low-cristobalite SiO₂(101) (single-silanol coverage: 4.9 nm⁻²), band of the bend of CH bonded to two C and Hf (mixed with the C-C stretch of CH bonded to two C and Hf; the 4th highest in wavenumber of 6 such; 2 modes per cell) at the reacting site after the step O-Hf(C5H5)(NMe2)2* → O-HfH(C5H5)(NMe2)* + MeN=CH2 (earlier: HfCp(NMe2)3 binds at O-H and loses NMe2 as HNMe2), 1.6 nm² supercell by r²SCAN+rVV10 (remark: not checked against measurements; the product may have lower forms) → IR intensity per cell with the field normal to the surface 1.7 km/mol
hydrogen-terminated Si(001) 2×1 surface, band of the scissor of SiH2 bonded to two Si (2 modes per cell) at the reacting site before the step H* + H* → H2(g) (with one atom from each of two neighbouring top atoms that aren't dimerised (SiH-H and SiH-H); each site atom also has an outer H), 2.4 nm² supercell by DFT-PBEsol (remark: not checked against measurements) → IR intensity per cell with the field normal to the surface 20 km/mol
uncovered (111) face of aluminum, band of the Mo-O stretch of O bonded to Mo (one mode per cell) at the reacting site after the step MoOCl4 → MoOCl3* + Cl*, 1.1 nm² supercell by rev-vdW-DF2 (remark: not checked against measurements; the product may have lower forms) → IR intensity per cell with the field normal to the surface 33 km/mol
(0001)-oriented β-Si₃N₄ with 6.0 NH₂ and 6.0 NH surface species per nm², band of the scissor of NH2 bonded to Si (3 modes per cell) at the reacting site after the step N-H* + SiMe3(NMe2) → N-SiMe2(NMe2)* + CH4, 1.5 nm² supercell by DFT-PBEsol (remark: not checked against measurements; the product may have lower forms; rough, from few k-points) → in-plane IR intensity per cell (x + y) 23 km/mol
GaN(0001) covered by 3/4 ML NH₂ + 1/4 ML NH₃ at Ga atop sites, band of the N-H stretch of hydrogen-bonded NH3 bonded to Ga (mixed with the N-H stretch of hydrogen-bonded NH2 bonded to Ga; the highest in wavenumber of 3 such; 3 modes per cell), 1.0 nm² supercell by rev-vdW-DF2 (remark: not checked against measurements; the slab has an unscreened polarization field) → IR intensity per cell with the field normal to the surface 0.5 km/mol
hydroxylated monoclinic HfO2(-111), with 2.3 terminal OH and 2.3 bridging OH per nm², band of the bend of OH bonded to two Hf (the lower in wavenumber of 2 such; 2 modes per cell) at the reacting site before the step O-H* + HfCl4 → O-HfCl3* + HCl, 1.3 nm² cell by DFT-PBEsol (remark: not checked against measurements; rough, from few k-points) → in-plane IR intensity per cell (x + y) 280 km/mol
AlN(0001), with NH2 on three in four of the top Al atoms and NH3 on the rest, band of the wag of NH2 bonded to Al (mixed with the rock of NH2 bonded to Al; motion of the slab's own bonds; the highest in wavenumber of 3 such; one mode per cell), 1.0 nm² cell by DFT-PBEsol (remark: not checked against measurements; the slab has an unscreened polarization field) → IR intensity per cell with the field normal to the surface 9.7 km/mol
clean Si0.5Ge0.5(001)-2×1, band of the Si-H stretch of SiH bonded to two Cl and Si (one mode per cell) at the reacting site after the step SiH2Cl2(g) → SiHCl2* + H* (at the two atoms of one dimer (bare Si and bare Si)), 2.5 nm² supercell by r²SCAN+rVV10 (remark: not checked against measurements; this method's intensities are noisy on Si and Ge, and weak ones by twofold or more; the product may have lower forms) → IR intensity per cell with the field normal to the surface 0.2 km/mol